formula, space group, system, theory, result
Ba5Ta4O15, P-3m1, (0001) surface, r²SCAN, ionization energy 5.0 eV
Ag16Mg7Ga8GeF56, C2/m, -, HSE, calculated band gap 3.0 eV